{"formula": "WMo2", "sg": "C2/m, monoclinic", "case": "substitutional lead on the molybdenum site (next to 4 Mo and 4 W), sublattice concentration 1/24", "xc": "r²SCAN", "remark": "doubtful: it includes the strain energy of another functional's geometry", "substitutional energy [eV]": 2.77}